DFT results

Crystal; Symmetry; System; experiment; Method; Remark; Calculated energy gap [eV]
SnSe5; C2/m; sheet, 1 layer; -; r2SCAN+D3(BJ); -; 0.96
rock-salt PbTe; Fm-3m; (110) surface, 13.7 Å film; bulk PbTe (rock salt, Fm-3m): band gap 0.31 eV (300 K); PBEsol; -; 0.69
Cd2Hg2ZnS5; I-4m2; -; -; r2SCAN; -; 0.89
Ta5Fe; P4/mmm; (110) facet, slab thickness = 9.0 Å; -; HISS; -; 0.00
Mn6Co5Ga; Cmmm; -; -; HSE06; -; 0.00
Zr3PtN; Cmcm; (110) facet, slab thickness = 6.4 Å; -; HSE06; -; 0.00
WSTe; Imm2; -; -; GW (G0W0 from r2SCAN); -; 1.07
AsSb4P; Cm; -; -; HSE06+D3(BJ); -; 0.45
RuAl3; P4_2/mnm; (100) facet, slab thickness = 9.7 Å; -; TM; -; 0.00
ScTl5S4; C2/m; sheet, 2L; -; LDA; doubtful: the cells may differ in a second way, such as a distortion that only some of them made, so their differences needn't come from the stated change; 0.50
Ca2CrN3; P-1; (100) facet, slab thickness = 9.4 Å; -; HISS; -; 2.38
Ir3Se2Te4; C2/m; (100) facet, slab thickness = 9.7 Å; -; r2SCAN; -; 0.00
CsVSSe2; P-1; (100) facet, slab thickness = 10.9 Å; -; HSE06; -; 0.38
Sc3Ru2Ir; -; (10-10) film, film thickness ~8 Å, {211}-oriented with respect to the parent cubic axes, Rh in place of the outermost Ir; -; HSE06; -; 0.00
SnGe3S2Te2; Cm; -; -; GW (G0W0 from PBEsol); -; 0.38
Hf2Ti3Ge4; P21/c; (100) surface, 12.9 Å film; -; r2SCAN; -; 0.00